Ag4GaAl [P-1, #2] / DFT (r2SCAN) / free-carrier plasma frequency: 6.58 eV / rms band velocity at the Fermi level: 10.3 ×10⁵ m/s / product of resistivity and mean free path: 12.4 ×10⁻¹⁶ Ω m² / min. plasma freq.: 5.92 eV / ħω_p (max): 7.06 eV / electrical resistivity times electron mean free path (ρ·λ) for transport along the best axis: 11.1 ×10⁻¹⁶ Ω m²
MgHfRhPd [F-43m, #216] / DFT (r2SCAN) / free-carrier plasma frequency: 5.67 eV / rms band velocity at the Fermi level: 6.44 ×10⁵ m/s / product of resistivity and mean free path: 10.1 ×10⁻¹⁶ Ω m²
Sc6Ru5Ag [Immm, #71] / DFT (r2SCAN) / free-carrier plasma frequency: 5.15 eV / rms band velocity at the Fermi level: 5.78 ×10⁵ m/s / product of resistivity and mean free path: 11.4 ×10⁻¹⁶ Ω m² / min. plasma freq.: 5.08 eV / ħω_p (max): 5.30 eV / electrical resistivity times electron mean free path (ρ·λ) for transport along the best axis: 11.3 ×10⁻¹⁶ Ω m²
Nd5Ni6In11 [Cmmm, #65] / DFT (r2SCAN) / free-carrier plasma frequency: 2.09 eV / rms band velocity at the Fermi level: 3.12 ×10⁵ m/s / product of resistivity and mean free path: 38.5 ×10⁻¹⁶ Ω m² / min. plasma freq.: 1.28 eV / ħω_p (max): 3.04 eV / electrical resistivity times electron mean free path (ρ·λ) for transport along the best axis: 20.4 ×10⁻¹⁶ Ω m²
Sc6Ag5Bi [Immm, #71] / DFT (r2SCAN) / free-carrier plasma frequency: 3.00 eV / rms band velocity at the Fermi level: 3.08 ×10⁵ m/s / product of resistivity and mean free path: 18.1 ×10⁻¹⁶ Ω m² / min. plasma freq.: 2.63 eV / ħω_p (max): 3.28 eV / electrical resistivity times electron mean free path (ρ·λ) for transport along the best axis: 15.7 ×10⁻¹⁶ Ω m²
ScTiGe [P4/nmm, #129] / DFT (r2SCAN) / free-carrier plasma frequency: 1.84 eV / rms band velocity at the Fermi level: 1.97 ×10⁵ m/s / product of resistivity and mean free path: 31.1 ×10⁻¹⁶ Ω m² / min. plasma freq.: 1.35 eV / ħω_p (max): 2.05 eV / electrical resistivity times electron mean free path (ρ·λ) for transport along the best axis: 25.8 ×10⁻¹⁶ Ω m²
Sc4Ni3Si [Pmm2, #25] / DFT (r2SCAN) / free-carrier plasma frequency: 3.28 eV / rms band velocity at the Fermi level: 2.75 ×10⁵ m/s / product of resistivity and mean free path: 14.0 ×10⁻¹⁶ Ω m² / min. plasma freq.: 1.59 eV / ħω_p (max): 4.22 eV / electrical resistivity times electron mean free path (ρ·λ) for transport along the best axis: 8.61 ×10⁻¹⁶ Ω m²
YbRu2P2 [I4/mmm] / DFT (r2SCAN) / free-carrier plasma frequency: 3.82 eV / rms band velocity at the Fermi level: 4.41 ×10⁵ m/s / product of resistivity and mean free path: 15.2 ×10⁻¹⁶ Ω m² / min. plasma freq.: 3.47 eV / ħω_p (max): 4.43 eV / electrical resistivity times electron mean free path (ρ·λ) for transport along the best axis: 11.2 ×10⁻¹⁶ Ω m²
YMgSi [P-62m, #189] / DFT (r2SCAN) / free-carrier plasma frequency: 1.92 eV / rms band velocity at the Fermi level: 2.84 ×10⁵ m/s / product of resistivity and mean free path: 42.7 ×10⁻¹⁶ Ω m² / min. plasma freq.: 1.55 eV / ħω_p (max): 2.49 eV / electrical resistivity times electron mean free path (ρ·λ) for transport along the best axis: 28.9 ×10⁻¹⁶ Ω m²
PrAu2Al2 [P4/nmm, #129] / DFT (r2SCAN) / free-carrier plasma frequency: 5.16 eV / rms band velocity at the Fermi level: 6.61 ×10⁵ m/s / product of resistivity and mean free path: 13.0 ×10⁻¹⁶ Ω m² / min. plasma freq.: 4.10 eV / ħω_p (max): 5.61 eV / electrical resistivity times electron mean free path (ρ·λ) for transport along the best axis: 11.1 ×10⁻¹⁶ Ω m²
Ni13Pt3 [Amm2, #38] / DFT (r2SCAN) / free-carrier plasma frequency: 5.50 eV / rms band velocity at the Fermi level: 3.27 ×10⁵ m/s / product of resistivity and mean free path: 7.30 ×10⁻¹⁶ Ω m² / min. plasma freq.: 5.46 eV / ħω_p (max): 5.53 eV / electrical resistivity times electron mean free path (ρ·λ) for transport along the best axis: 7.06 ×10⁻¹⁶ Ω m²
Ni3Ge [Pmmn] / DFT (r2SCAN) / free-carrier plasma frequency: 4.61 eV / rms band velocity at the Fermi level: 3.99 ×10⁵ m/s / product of resistivity and mean free path: 9.52 ×10⁻¹⁶ Ω m² / min. plasma freq.: 4.09 eV / ħω_p (max): 5.02 eV / electrical resistivity times electron mean free path (ρ·λ) for transport along the best axis: 7.98 ×10⁻¹⁶ Ω m²
Dy2Cr2C3 [C2/m] / DFT (r2SCAN) / free-carrier plasma frequency: 2.17 eV / rms band velocity at the Fermi level: 2.49 ×10⁵ m/s / product of resistivity and mean free path: 27.0 ×10⁻¹⁶ Ω m² / min. plasma freq.: 1.57 eV / ħω_p (max): 2.97 eV / electrical resistivity times electron mean free path (ρ·λ) for transport along the best axis: 14.7 ×10⁻¹⁶ Ω m²
Mn2Pd5Ge [Pbam, #55] / DFT (r2SCAN) / free-carrier plasma frequency: 2.95 eV / rms band velocity at the Fermi level: 4.92 ×10⁵ m/s / product of resistivity and mean free path: 30.1 ×10⁻¹⁶ Ω m² / min. plasma freq.: 2.78 eV / ħω_p (max): 3.11 eV / electrical resistivity times electron mean free path (ρ·λ) for transport along the best axis: 27.5 ×10⁻¹⁶ Ω m²
SrPd2In5 [Immm] / DFT (r2SCAN) / free-carrier plasma frequency: 4.81 eV / rms band velocity at the Fermi level: 8.58 ×10⁵ m/s / product of resistivity and mean free path: 19.3 ×10⁻¹⁶ Ω m² / min. plasma freq.: 4.23 eV / ħω_p (max): 5.31 eV / electrical resistivity times electron mean free path (ρ·λ) for transport along the best axis: 16.2 ×10⁻¹⁶ Ω m²
Fe5Pd [Cmmm, #65] / DFT (r2SCAN) / free-carrier plasma frequency: 6.39 eV / rms band velocity at the Fermi level: 5.91 ×10⁵ m/s / product of resistivity and mean free path: 9.44 ×10⁻¹⁶ Ω m² / min. plasma freq.: 6.21 eV / ħω_p (max): 6.59 eV / electrical resistivity times electron mean free path (ρ·λ) for transport along the best axis: 7.92 ×10⁻¹⁶ Ω m²
Ba2Pd3Bi5 [Ibam, #72] / r2SCAN+rVV10 / free-carrier plasma frequency: 3.30 eV / rms band velocity at the Fermi level: 5.38 ×10⁵ m/s / product of resistivity and mean free path: 25.9 ×10⁻¹⁶ Ω m² / min. plasma freq.: 2.14 eV / ħω_p (max): 4.05 eV / electrical resistivity times electron mean free path (ρ·λ) for transport along the best axis: 17.5 ×10⁻¹⁶ Ω m²
Sr2GeN2 [P42/mbc] / DFT (r2SCAN) / free-carrier plasma frequency: 0.29 eV / rms band velocity at the Fermi level: 1.83 ×10⁵ m/s / min. plasma freq.: 0.11 eV / ħω_p (max): 0.47 eV / electrical resistivity times electron mean free path (ρ·λ) for transport along the best axis: 498 ×10⁻¹⁶ Ω m²
ZrPdZn11 [C2/m, #12] / DFT (r2SCAN) / free-carrier plasma frequency: 4.91 eV / rms band velocity at the Fermi level: 7.28 ×10⁵ m/s / product of resistivity and mean free path: 15.8 ×10⁻¹⁶ Ω m² / min. plasma freq.: 4.35 eV / ħω_p (max): 5.73 eV / electrical resistivity times electron mean free path (ρ·λ) for transport along the best axis: 12.3 ×10⁻¹⁶ Ω m²
As5Se8 [F-43m, #216] / r2SCAN+rVV10 / free-carrier plasma frequency: 1.45 eV / rms band velocity at the Fermi level: 2.71 ×10⁵ m/s / product of resistivity and mean free path: 64.7 ×10⁻¹⁶ Ω m²
AuSn2 [Pbca, #61] / DFT (r2SCAN) / free-carrier plasma frequency: 3.42 eV / rms band velocity at the Fermi level: 5.97 ×10⁵ m/s / product of resistivity and mean free path: 26.8 ×10⁻¹⁶ Ω m² / min. plasma freq.: 2.85 eV / ħω_p (max): 3.71 eV / electrical resistivity times electron mean free path (ρ·λ) for transport along the best axis: 23.2 ×10⁻¹⁶ Ω m²
Y4Ni2Ge4Bi [C2/m, #12] / DFT (r2SCAN) / free-carrier plasma frequency: 2.42 eV / rms band velocity at the Fermi level: 3.58 ×10⁵ m/s / product of resistivity and mean free path: 31.8 ×10⁻¹⁶ Ω m² / min. plasma freq.: 2.33 eV / ħω_p (max): 2.57 eV / electrical resistivity times electron mean free path (ρ·λ) for transport along the best axis: 28.4 ×10⁻¹⁶ Ω m²
MnVTe4 [P2/m, #10] / r2SCAN+rVV10 / free-carrier plasma frequency: 2.84 eV / rms band velocity at the Fermi level: 4.62 ×10⁵ m/s / product of resistivity and mean free path: 31.5 ×10⁻¹⁶ Ω m² / min. plasma freq.: 2.37 eV / ħω_p (max): 3.08 eV / electrical resistivity times electron mean free path (ρ·λ) for transport along the best axis: 26.2 ×10⁻¹⁶ Ω m²
Mg4Pd7Ga6 [Im-3m, #229] / DFT (r2SCAN) / free-carrier plasma frequency: 5.45 eV / rms band velocity at the Fermi level: 7.50 ×10⁵ m/s / product of resistivity and mean free path: 13.0 ×10⁻¹⁶ Ω m²